Calculated properties

When the (310) surface of PbSiO4 (I41/amd) is calculated with r2SCAN+rVV10, the surface energy σ is 1.10 J/m².
We ran r2SCAN with independent particles and HSE06's gap on Tb2HfN2S2 (Cmce) (gap: HSE06, wavelength: 589, thickness: 500) and found that its spread in the absorption edge across light polarizations is 0.43 eV, its α at λ = 589 nm is 0.00 per μm, its theoretical maximum solar cell efficiency for a film 500 nm thick is 8.9 % and its independent-particle electronic dielectric constant is 6.99.